Calculations on the Si_Ga–V_Ga center in GaP with r2SCAN (remark: Si_Ga–v_Ga can rearrange into a lower defect; v_Ga can rearrange into a lower defect) yield an Eb (positive if bound) for (Si_Ga–V_Ga)⁺¹ formed from Si_Ga⁺¹ + V_Ga⁰ of 0.15 eV, an Eb (positive if bound) for (Si_Ga–V_Ga)⁰ formed from Si_Ga⁺¹ + V_Ga⁻¹ of 0.60 eV, an Eb (positive if bound) for (Si_Ga–V_Ga)⁻¹ formed from Si_Ga⁺¹ + V_Ga⁻² of 0.83 eV and an Eb (positive if bound) for (Si_Ga–V_Ga)⁻² formed from Si_Ga⁺¹ + V_Ga⁻³ of 1.07 eV.